First-principles data

* clean (0001) surface of ruthenium, reaction [C4H9S]* + CoCp2 → C5H5* + [C4H9S]Co(C5H5) (CoCp2 = bis(cyclopentadienyl)cobalt) at a full inhibitor layer of butanethiol (bound by BuSH → C4H9S* + ½ H2; 5.7 per nm²), less one molecule per cell,, 1.57 nm² cell, gas at 10 Pa: transition-state theory on optB88-vdW//r²SCAN+rVV10 (remark: not checked against measurements; from a constrained structure, not a true saddle; the separated products may be too high; the true top may be higher; with estimated vibrations) log10 of the site-normalized net reaction rate in s⁻¹ at 150 °C, with competing channels neglected -17.4, log10 of the site-normalized net reaction rate in s⁻¹ at 250 °C, with competing channels neglected -14.3, log10 of the site-normalized net reaction rate in s⁻¹ at 350 °C, with competing channels neglected -12.1
* a-HfO$_{2}$ with an OH site density of 6.7 sites/nm², reaction Hf(NEtMe)4 → HfC12H32N4(H)* (in which the surface's O-H bond parts, with what it took from the surface in brackets; Hf(NEtMe)4 = tetrakis(ethylmethylamido)hafnium) at a full inhibitor layer of butylphosphonic acid (bound by BuPO3H2 + OH* → PC4H10O3* + H2O; 3.3 per nm²), less one molecule per cell,, 1.19 nm² cell, gas at 10 Pa: transition-state theory on r²SCAN+rVV10 (remark: not checked against measurements; from a constrained structure, not a true saddle; one patch of a glass that a learned potential made; the product can fall back, so it assumes a further step that takes 1 s; with estimated vibrations) log10 of the site-normalized net reaction rate in s⁻¹ at 150 °C, with competing channels neglected 3.2, log10 of the site-normalized net reaction rate in s⁻¹ at 250 °C, with competing channels neglected -0.8, log10 of the site-normalized net reaction rate in s⁻¹ at 350 °C, with competing channels neglected -3.6
* pristine TiN(100), reaction Ru(EtCp)2 → C14H17Ru* + H* (by C-H scission, on the surface's metal atoms; Ru(EtCp)2 = bis(ethylcyclopentadienyl)ruthenium) at a full inhibitor layer of benzaldehyde (bound by benzaldehyde → benzaldehyde*; 2.2 per nm²), 1.78 nm² cell, gas at 10 Pa: transition-state theory on optB88-vdW//r²SCAN+rVV10 (remark: not checked against measurements; assumes that the H is carried off; from a constrained structure, not a true saddle; other bonds change too; with estimated vibrations) log10 of the site-normalized net reaction rate in s⁻¹ at 150 °C, with competing channels neglected -8.9, log10 of the site-normalized net reaction rate in s⁻¹ at 250 °C, with competing channels neglected -7.4, log10 of the site-normalized net reaction rate in s⁻¹ at 350 °C, with competing channels neglected -6.4
* methylated amorphous SiO2 (a model of SiOCH), with 2.8 Si-CH3 and 1.4 OH per nm², reaction O-H* + NiCp2 → O-Ni(C5H5)* + CpH (NiCp2 = bis(cyclopentadienyl)nickel), 1.45 nm² cell, gas at 10 Pa: transition-state theory on rev-vdW-DF2//r²SCAN+rVV10 (remark: this method missed its lab check on sticking probabilities; its electronic state is in doubt; one patch of a glass that a learned potential made; the slab may have a lower form) log10 of the site-normalized net reaction rate in s⁻¹ at 150 °C, with competing channels neglected -4.0, log10 of the site-normalized net reaction rate in s⁻¹ at 250 °C, with competing channels neglected -3.3, log10 of the site-normalized net reaction rate in s⁻¹ at 350 °C, with competing channels neglected -2.9, log10 of the site-normalized net reaction rate in s⁻¹ at 450 °C, with competing channels neglected -2.5
* bare Cu(111), reaction Ru(tmm)(CO)3 → Ru(CO)3* + tmm* (Ru(tmm)(CO)3 = tricarbonyl(trimethylenemethane)ruthenium) at a full inhibitor layer of 1,2,4-triazole (bound by triazole → C2H2N3* + ½ H2; 5.4 per nm²), 1.48 nm² cell, gas at 10 Pa: transition-state theory on r²SCAN+rVV10 (remark: not checked against measurements; a lower path may exist; from a constrained structure, not a true saddle; the final products' energy is unknown; the inhibitors move aside, over an unknown barrier; with estimated vibrations) log10 of the site-normalized net reaction rate in s⁻¹ at 150 °C, with competing channels neglected -22.9, log10 of the site-normalized net reaction rate in s⁻¹ at 250 °C, with competing channels neglected -18.6, log10 of the site-normalized net reaction rate in s⁻¹ at 350 °C, with competing channels neglected -15.7
* clean (110) surface of tungsten, reaction Ru(EtCp)2 → C14H17Ru* + H* (by C-H scission; Ru(EtCp)2 = bis(ethylcyclopentadienyl)ruthenium) at a full inhibitor layer of butanethiol (bound by BuSH → C4H9S* + ½ H2; 6.1 per nm²), less one molecule per cell,, 1.48 nm² cell, gas at 10 Pa: transition-state theory on rev-vdW-DF2//r²SCAN+rVV10 (remark: not checked against measurements; an unconfirmed saddle; assumes that the H is carried off; the reference layer relaxed to a lower form; with estimated vibrations) log10 of the site-normalized net reaction rate in s⁻¹ at 150 °C, with competing channels neglected -12.5, log10 of the site-normalized net reaction rate in s⁻¹ at 250 °C, with competing channels neglected -10.4, log10 of the site-normalized net reaction rate in s⁻¹ at 350 °C, with competing channels neglected -9.0